Relaxed structures from a DFT study of interstitial H near the interface of HfO2/SiO2 on Si(110)

They can include metastable forms and reference structures, such as a clean host or a free molecule. Learned potentials proposed many of the starting structures, and made any amorphous part.

A periodic cell (H9Hf68O260Si244, charge -1), relaxed in HSE06:
581
Lattice="10.8885 11.549 0 -10.8885 11.549 0 -0.6497 0.8591 35.8661" pbc="T T T"
Si 2.402 5.87 0.184
Si 2.399 17.418 0.191
Si -2.87 6.014 0.295
Si 1.173 7.922 0.327
Si -4.176 7.991 0.275
Si 6.718 7.991 0.272
Si -8.342 9.873 0.261
Si 2.545 9.873 0.254
Si 7.907 10.054 0.346
Si -2.868 17.56 0.303
Si 1.174 19.471 0.334
Si -2.984 10.053 0.352
Si -4.124 15.524 0.368
Si 6.763 15.526 0.361
Si -4.387 11.944 0.539
Si 6.504 11.946 0.529
Si -2.779 13.611 0.531
Si 8.112 13.614 0.518
Si -8.296 13.699 0.483
Si 2.59 13.7 0.478
Si 1.116 3.957 0.55
Si -9.651 11.788 0.574
Si 1.237 11.789 0.567
Si 1.111 15.505 0.554
Si 3.931 5.982 2.086
Si 3.926 17.53 2.092
Si -5.585 7.926 2.192
Si 5.309 7.926 2.189
Si -7.003 9.816 2.237
Si 3.889 9.816 2.225
Si -1.551 5.998 2.281
Si -0.168 7.934 2.288
Si -1.558 9.871 2.277
Si -5.537 15.634 2.284
Si 5.351 15.635 2.278
Si -1.55 17.546 2.29
Si -0.168 19.485 2.295
Si -1.556 21.423 2.276
Si -1.445 2.116 2.415
Si -0.192 4.076 2.45
Si -5.709 11.771 2.412
Si 5.181 11.772 2.401
Si -6.956 13.744 2.39
Si -1.448 13.663 2.43
Si 3.933 13.744 2.384
Si -0.117 0.189 2.466
Si -0.119 11.736 2.457
Si -0.194 15.622 2.458
Si 2.595 6.01 4.113
Si 2.589 17.557 4.119
Si -2.883 6.017 4.211
Si -4.273 7.914 4.166
Si 1.191 7.912 4.209
Si 6.621 7.917 4.165
Si -8.323 9.816 4.211
Si -2.895 9.828 4.215
Si 2.57 9.814 4.199
Si 7.996 9.833 4.213
Si 6.641 11.757 4.238
Si 7.985 13.691 4.243
Si -4.228 15.64 4.233
Si 6.659 15.642 4.226
Si -2.882 17.566 4.218
Si 1.187 19.462 4.218
Si 1.21 4.114 4.306
Si -9.642 11.756 4.325
Si -4.249 11.753 4.25
Si 1.249 11.753 4.31
Si -8.347 13.728 4.277
Si -2.906 13.687 4.264
Si 2.542 13.727 4.272
Si 1.207 15.658 4.314
Si -1.533 6.013 6.137
Si 3.922 6.005 6.089
Si -5.612 7.915 6.098
Si -0.149 7.916 6.146
Si 5.287 7.917 6.098
Si -6.956 9.836 6.138
Si -1.53 9.831 6.144
Si 3.939 9.838 6.123
Si 5.282 11.772 6.142
Si -5.603 15.632 6.137
Si 5.285 15.637 6.132
Si -1.53 17.559 6.143
Si 3.912 17.551 6.094
Si -1.53 21.389 6.146
Si -0.169 0.221 6.182
Si -1.523 2.158 6.155
Si -0.165 4.095 6.211
Si -5.611 11.769 6.153
Si -0.169 11.763 6.162
Si -6.955 13.706 6.162
Si -1.524 13.698 6.181
Si 3.936 13.709 6.156
Si -0.17 15.637 6.222
Si -0.155 19.47 6.154
Si -2.905 6.015 8.039
Si -4.29 7.92 8.031
Si 6.623 7.924 8.025
Si 1.228 11.77 8.026
Si -2.9 17.556 8.043
Si 1.217 4.082 8.123
Si 2.586 5.995 8.053
Si 1.233 7.931 8.051
Si -2.915 9.833 8.063
Si 2.586 9.85 8.057
Si 7.985 9.844 8.068
Si -8.312 9.853 8.074
Si -9.669 11.77 8.062
Si -4.261 11.773 8.072
Si 6.638 11.784 8.053
Si -8.319 13.704 8.075
Si -2.891 13.699 8.108
Si 2.573 13.707 8.071
Si 8.005 13.711 8.073
Si -4.251 15.622 8.063
Si 1.206 15.624 8.138
Si 6.635 15.63 8.057
Si 2.562 17.547 8.056
Si 1.219 19.484 8.064
Si -1.464 6.021 9.887
Si -5.67 7.928 9.945
Si 5.26 7.924 9.94
Si -0.182 11.754 9.87
Si -1.472 17.572 9.902
Si -0.176 23.31 9.923
Si -1.478 2.154 9.962
Si -0.148 4.097 10.043
Si 3.933 5.971 10.011
Si -0.132 7.946 9.956
Si -1.531 9.844 9.969
Si 3.921 9.862 10.012
Si -5.633 11.776 9.981
Si 5.278 11.785 9.966
Si -7.007 13.703 10.027
Si -1.482 13.693 10.013
Si 3.898 13.717 10.013
Si -5.593 15.595 9.996
Si 5.284 15.627 9.988
Si 3.891 17.52 10.015
Si -0.144 19.499 9.974
Si -1.534 21.403 9.988
Si -7.016 9.867 10.058
Si -0.163 15.644 10.07
Si -4.179 7.899 11.737
Si -2.804 6.026 11.764
Si 6.708 7.926 11.771
Si 1.14 11.76 11.752
Si 6.705 11.835 11.814
Si -4.04 15.592 11.784
Si 6.832 15.611 11.76
Si -2.824 17.572 11.771
Si 2.558 5.973 11.947
Si 1.266 7.907 11.853
Si -2.865 9.85 11.921
Si -9.851 11.796 11.896
Si -4.231 11.792 11.854
Si -8.534 13.741 11.851
Si 2.386 13.747 11.852
Si 8.129 13.695 11.902
Si 1.216 19.445 11.899
Si -8.428 9.896 12.005
Si 2.549 9.878 11.959
Si 8.049 9.867 11.958
Si -2.788 13.626 11.971
Si 2.534 17.523 11.981
Si 1.057 4.118 12.085
Si 1.034 15.641 12.121
Si -5.514 15.667 13.514
Si 5.402 15.668 13.541
Si -5.491 8.002 13.631
Si -5.753 11.994 13.608
Si 5.2 12.013 13.583
Si -7.054 13.915 13.588
Si 3.862 13.911 13.598
Si -1.576 6.017 13.742
Si -0.073 7.812 13.742
Si 5.377 8.003 13.665
Si -6.782 9.91 13.715
Si 4.136 9.952 13.736
Si -0.132 11.719 13.691
Si 4.064 6.017 13.77
Si -1.402 9.704 13.812
Si 10.521 11.958 13.797
Si -1.649 17.548 13.773
Si 4.071 17.559 13.784
Si -0.132 19.336 13.794
Si -1.39 21.321 13.898
Si -0.436 4.001 14.025
Si -1.662 13.459 14.095
Si -0.457 15.561 14.127
Si 8.878 13.69 14.186
H 7.821 14.74 14.487
O 1.221 11.823 14.679
H 5.953 12.27 14.813
H -2.544 6.223 14.857
O -4.501 8.335 14.899
H -5.034 12.245 14.86
O -10.02 12.303 14.908
H -2.641 17.729 14.869
O 6.332 8.247 14.978
O 0.837 7.843 15.148
O -7.585 14.357 15.118
O 3.283 14.352 15.115
O -5.247 15.535 15.182
O 5.606 15.555 15.221
O 0.775 19.138 15.201
O 3.516 5.5 15.273
O -2.125 9.346 15.261
O -6.963 9.596 15.339
O 3.478 17.053 15.273
O -2.203 20.922 15.291
O 3.864 9.752 15.359
O -2.637 13.025 15.384
O 0.279 4.302 15.536
O 8.287 12.75 15.503
O 0.229 15.789 15.641
Si -6.771 15.608 15.825
Si 4.076 15.614 15.834
Si -3.61 9.225 15.894
Si 7.222 9.175 15.946
O 0.554 21.574 15.954
O -4.035 10.785 16.091
O 6.683 10.689 16.178
Si -9.725 11.488 16.242
Si 1.239 11.523 16.252
O 0.412 10.146 16.436
Si 0.929 8.616 16.549
Si 0.934 20.1 16.474
Si -3.265 12.127 16.602
O -8.185 11.342 16.7
Si 7.527 11.99 16.689
Si -7.462 9.897 16.82
Si 3.448 9.916 16.886
O 2.68 11.345 16.947
O 0.501 12.709 16.999
Si -0.094 4.407 17.083
O 2.402 20.215 17.145
O 2.43 8.673 17.151
Si -0.128 16.066 17.177
O -3.718 8.479 17.312
O -1.477 5.225 17.359
O 7.183 8.427 17.366
O -6.833 15.48 17.417
O 3.998 15.492 17.427
O -1.479 16.952 17.355
O -10.454 12.061 17.543
O -4.342 12.96 17.51
O -2.096 11.64 17.617
O 6.481 12.878 17.59
O -0.342 2.948 17.73
O -0.011 7.959 17.66
O 8.647 11.46 17.739
O -0.084 19.755 17.662
O 1.047 5.137 17.975
O -0.455 14.735 18.03
O 1.059 16.835 17.971
O 4.511 9.911 18.11
O -6.428 9.951 18.065
Si 0.473 13.482 18.389
Si 0.468 1.802 18.484
O -3.825 5.837 18.625
Si -2.236 5.68 18.681
Si -2.229 17.322 18.713
O -3.819 17.431 18.668
O -8.948 13.765 19.025
O 1.925 13.862 19.011
O -1.898 7.271 19.096
Hf -4.017 7.9 19.136
Si -4.356 13.338 19.091
Si 6.502 13.313 19.149
Si -0.4 7.944 19.204
O -1.881 18.895 19.159
Hf -4.027 19.488 19.201
Si -0.4 19.61 19.213
O -3.568 14.701 19.336
Hf -7.224 15.236 19.324
Hf 3.641 15.266 19.343
O 7.299 14.681 19.352
Hf -1.754 11.099 19.459
Si 1.22 5.452 19.571
O -6.094 7.933 19.646
Si -6.666 9.504 19.621
Hf 9.139 11.157 19.569
O -0.11 12.554 19.619
Si 1.259 17.138 19.571
O 4.772 7.893 19.668
Si 4.217 9.466 19.657
O -5.862 13.589 19.742
O 2.801 5.509 19.817
O -3.165 9.59 19.85
O 4.994 13.601 19.776
O 2.844 17.14 19.816
O -0.234 1.197 19.852
O -0.508 9.387 19.933
O 7.712 9.609 19.95
O -3.603 12.144 19.94
O 0.626 18.598 19.925
O 0.553 6.889 19.963
O -0.516 21.01 20.02
O -1.892 4.943 20.083
O -8.151 9.803 20.137
O 2.723 9.778 20.128
O 7.252 12.159 20.057
O -1.891 16.545 20.092
O 0.553 4.267 20.447
O 0.573 15.993 20.467
O -5.869 16.33 20.467
O 5.014 16.324 20.5
Hf -3.899 4.535 20.719
O -5.654 10.171 20.683
Hf -3.891 16.097 20.701
O 5.213 10.1 20.76
O -4.189 6.707 20.991
O -4.197 18.26 21.027
Hf 1.613 12.99 21.054
Hf -9.288 13.05 21.119
O -7.87 14.5 21.131
O 2.983 14.494 21.131
Hf 4.488 6.626 21.412
Hf 4.49 18.196 21.395
O -1.845 11.271 21.498
Hf 6.898 10.725 21.638
Hf -3.971 10.756 21.562
O 9.008 11.247 21.613
O -7.723 12.04 21.837
O 3.172 12.016 21.783
Hf -0.798 4.587 21.912
Hf -0.791 16.249 21.925
O 3.084 7.947 22.019
O -10.164 11.218 22.015
O 0.721 11.181 21.968
Hf -6.289 13.638 21.978
Hf 4.581 13.644 21.97
O 3.099 19.519 22.023
O -1.348 7.466 22.082
Hf -8.404 10.005 22.139
Hf 2.481 9.98 22.134
O -4.502 14.61 22.052
O 6.379 14.607 22.074
O -1.351 18.95 22.117
Hf -0.897 9.434 22.214
Hf -0.914 20.949 22.269
O -2.8 5.021 22.502
O -2.827 16.558 22.52
O -3.108 9.21 22.575
O -5.216 11.991 22.619
O 5.642 12.004 22.641
O -1.475 2.836 22.719
O -1.424 14.452 22.692
O -3.088 20.724 22.661
O 3.395 5.559 22.782
Hf -3.148 7.116 22.786
O 1.016 13.685 22.809
O 3.412 17.132 22.786
Hf -3.17 18.643 22.832
O 0.994 2.2 22.86
O 0.502 5.534 22.943
O 0.944 8.768 22.935
O 0.95 20.325 22.939
O 0.54 17.1 23
O -5.275 7.393 23.087
O 5.591 7.38 23.107
Hf -0.755 12.431 23.22
Hf 10.136 12.403 23.258
Hf 1.769 6.955 23.429
Hf 1.797 18.531 23.451
O -7.128 14.432 23.724
O 3.746 14.44 23.718
Hf -3.304 14.47 23.735
O -7.093 10.009 23.754
O 3.764 10.004 23.765
Hf 7.557 14.411 23.764
O -1.105 10.496 23.876
O -2.652 12.545 23.857
O 8.225 12.484 23.93
O -1.066 22.021 23.932
O -4.912 16.233 24.454
O 5.973 16.216 24.455
Hf -6.878 16.38 24.523
Hf 4.009 16.381 24.522
Hf -5.998 8.482 24.608
Hf 4.859 8.476 24.62
O -4.6 10.115 24.636
O 6.256 10.115 24.629
Hf -5.912 11.668 24.568
Hf 4.938 11.662 24.576
O -2.562 6.71 24.739
Hf 1.896 13.849 24.724
O 3.317 7.088 24.823
O -4.833 13.414 24.792
O 6.036 13.399 24.822
Hf -8.97 13.836 24.75
O -2.551 18.217 24.761
O 3.344 18.658 24.835
O -10.676 12.683 25.022
O 0.181 12.708 25
O 3.104 12.327 25.25
O 2.089 4.27 25.265
O 0.679 6.776 25.345
O -7.747 12.312 25.264
O 2.086 15.827 25.267
Hf -2.61 10.517 25.401
Hf 8.263 10.534 25.407
O 0.698 18.356 25.367
O -2.943 15.06 25.647
O -2.952 3.498 25.652
Hf -3.744 5.434 26.004
O -5.022 7.074 25.996
O -1.191 9.188 25.976
Hf -3.75 16.979 26.025
O -5.03 18.628 26
O -1.264 20.703 26
Hf -1.094 7.312 26.102
Hf -1.095 18.842 26.124
O -2.005 12.012 26.459
O 8.919 11.995 26.485
O -6.374 9.225 26.587
O 4.481 9.21 26.591
O -5.621 11.801 26.632
O 5.201 11.793 26.637
O 3.897 5.4 26.652
Hf -4.442 13.876 26.736
O 3.892 16.958 26.654
Hf 1.756 5.666 26.795
Hf 6.425 13.889 26.755
Hf 1.754 17.225 26.803
O -9.275 13.596 26.894
O 1.587 13.604 26.879
Hf -0.109 12.075 27.038
O -3.514 9.834 27.079
O 7.331 9.895 27.088
Hf -10.975 12.065 27.059
O -6.477 14.1 27.206
O 4.399 14.11 27.221
O -2.301 6.118 27.313
O -2.316 17.674 27.344
O -9.146 10.824 27.381
O 1.722 10.835 27.366
Hf -7.628 12.34 27.412
Hf 3.229 12.352 27.409
O -4.656 15.802 27.416
O 6.228 15.818 27.414
Hf -6.431 7.337 27.452
Hf 4.45 7.323 27.461
O 0.151 4.672 27.574
O 2.435 7.532 27.601
O 0.138 16.229 27.572
O 2.446 19.09 27.608
Hf -5.164 10.201 27.907
Hf 5.675 10.205 27.913
O -0.137 7.419 27.972
O -0.126 18.96 27.99
Hf 1.11 9.037 28.262
Hf 1.122 20.581 28.28
Hf -6.485 15.722 28.428
Hf 4.392 15.744 28.427
O -0.415 1.762 28.486
O 2.465 4.551 28.47
O -0.499 10.461 28.48
O 6.831 13.131 28.502
O -4.052 13.168 28.511
O -0.437 13.313 28.469
O 2.452 16.105 28.475
O -0.486 22.001 28.494
Hf 1.046 3.046 28.708
Hf 1.026 14.599 28.694
O -5.552 8.505 28.933
O 5.324 8.496 28.934
Hf -1.117 5.676 28.974
O -6.59 11.431 29.012
O 4.261 11.435 29.017
Hf -1.123 17.225 28.992
O -5.982 17.602 29.03
O 4.9 17.618 29.028
O -8.248 13.377 29.269
O 2.615 13.384 29.266
O -2.631 4.624 29.724
O -2.838 11.288 29.678
O 8.07 11.289 29.712
O -2.636 16.172 29.742
Si -1.365 10.653 29.845
Si -1.349 22.198 29.861
Si -3.571 12.703 29.966
Si 7.313 12.692 29.968
O 0.196 4.348 30.134
O 1.743 8.957 30.065
O 0.188 15.887 30.139
O 1.752 20.509 30.082
O -6.206 14.839 30.329
O 4.674 14.847 30.323
O -1.635 9.187 30.365
O -1.617 20.731 30.38
O -1.166 6.748 30.637
Hf -5.531 7.233 30.633
Hf 5.36 7.224 30.632
Hf -6.778 12.682 30.589
Hf 4.093 12.693 30.586
O -2.55 13.742 30.634
O 8.321 13.747 30.627
O -1.167 18.292 30.657
O -0.462 11.508 30.868
O -4.854 12.456 30.905
O 6.018 12.451 30.894
O -0.434 23.048 30.88
O -3.667 7.583 31.021
O -3.667 19.14 31.018
Si -2.721 3.747 31.067
Si -2.716 15.289 31.08
Si -2.104 7.914 31.209
Si -2.104 19.463 31.221
O -6.894 8.402 31.391
O 3.986 8.388 31.376
Si 2.394 8.488 31.487
Si 2.402 20.043 31.505
O 0.434 2.329 31.645
Si 0.051 3.909 31.705
O 0.43 13.872 31.659
Si 0.051 15.452 31.712
Si -5.693 15.595 31.724
Si 5.189 15.603 31.717
O -6.04 17.144 31.705
O 4.836 17.151 31.699
O 1.785 7.049 31.909
O -4.098 15.442 31.89
O 6.786 15.461 31.874
O 1.797 18.601 31.921
O -1.502 4.086 32.103
O -7.582 11.778 32.132
O 3.288 11.788 32.126
Si -11.093 12.459 32.139
Si -0.223 12.454 32.137
O -1.499 15.632 32.117
O 1.998 9.521 32.65
O 1.097 4.673 32.665
O 1.101 16.222 32.665
O 1.998 21.074 32.666
O -1.909 8.326 32.76
O -6.46 14.67 32.834
O 4.427 14.673 32.826
O -1.918 19.869 32.774
O -1.606 12.664 32.94
O 9.299 12.667 32.939
Si -8.596 11.035 33.148
Si 2.279 11.031 33.137
O -10.008 11.807 33.122
O 0.857 11.784 33.112
Si 1.283 6.209 33.182
Si 1.287 17.756 33.188
O -0.185 6.631 33.671
O -0.18 18.18 33.675
Si -1.312 7.686 34.093
Si -1.31 19.23 34.102
O 2.268 6.43 34.47
Si -1.923 12.712 34.516
Si 8.97 12.714 34.512
Si -6.526 14.628 34.463
Si 4.361 14.629 34.456
O 2.269 17.972 34.48
O -8.135 10.94 34.71
O 2.743 10.938 34.698
O -2.47 6.901 34.896
H -5.716 8.824 34.942
H 5.173 8.818 34.942
O -2.71 11.346 34.912
O 8.181 11.349 34.905
O -2.738 14.053 34.937
O 8.15 14.056 34.921
O -8.067 14.637 34.945
O 2.821 14.638 34.94
O -2.461 18.437 34.909
O -0.628 8.84 34.998
O -5.845 13.261 35.016
O 5.043 13.262 35.006
O -5.763 15.975 34.963
O 5.125 15.977 34.956
O -0.629 20.386 35.006
O -0.507 1.267 35.248
O -0.503 12.814 35.236
H -0.47 4.642 35.273
H -0.483 16.187 35.283
